Computed values

ωB97M-V//ωB97X-D3(BJ) gives gaseous Fe(CO)3(py) (name: tricarbonyl(pyridine)iron) a contribution of iron 3d atomic orbitals to the molecular orbital that loses an electron on vertical ionization of 56 %, a contribution of carbon 2p atomic orbitals to the molecular orbital that loses an electron on vertical ionization of 22 %, a contribution of oxygen 2p atomic orbitals to the molecular orbital that loses an electron on vertical ionization of 16 % and a hole-orbital RMS radius (vertical ionisation) of 1.6 Å.